The Mössbauer signal from 197Au nuclei in BiAu (Cmcm) was studied in r²SCAN, where its quadrupolar splitting for Au equals 0.64 mm/s, its electric field gradient Vzz at Au equals 5.95 ×10²¹ V/m² and its Au-site field-gradient asymmetry parameter equals 0.33. Mo5Ge3C (P63/mcm) was studied in r²SCAN, where its spectral extent of optical hyperbolicity equals 0.00 eV. Zn9CuRu2 (P4/mmm) was studied in r²SCAN, where its bulk elastic modulus equals 138 GPa. Within HSE06, a substitutional aluminum impurity at the germanium site in alpha-GeTe (R3m) is found to have a transition level ε(+/0) measured from the VBM of 0.26 eV, a transition level ε(+/0) measured down from the CBM of 0.47 eV, a transition level ε(0/-) measured from the VBM of 0.37 eV and a transition level ε(0/-) measured down from the CBM of 0.35 eV.